First-principles data

According to our DFT code (r2SCAN), Si(111) terminated with 2/3 H and 1/3 SH under −1.5% strain has an IP of 4.87 eV and an electron affinity (EA) of 4.25 eV.
According to VASP (HSE06), a two-thirds H-terminated, one-third I-terminated Si(111) surface held at −2% strain has an IP of 5.17 eV and an electron affinity (EA) of 4.22 eV.
At the DFT code (r2SCAN) level, ⅓ CH3 + ⅓ H + ⅓ I on Si(111) at −1.5% strain shows an IP of 4.71 eV and an electron affinity (EA) of 4.09 eV.
At the DFT code (r2SCAN) level, ⅔ NC + ⅓ As on the C face of 3C-SiC(111) shows an IP of 9.81 eV and an electron affinity (EA) of 8.10 eV.
According to VASP (HSE06), Si(111) terminated with 2/3 ML CH3 and 1/3 ML CN under +1% strain has an IP of 5.99 eV.
According to our DFT code (r2SCAN), Si-face 3C-SiC(111) terminated with 2/3 H and 1/3 OH under −0.5% strain has an IP of 5.73 eV.
At the VASP (HSE06) level, ⅔ H + ⅓ OH on diamond (111) at −2% strain shows an IP of 4.36 eV.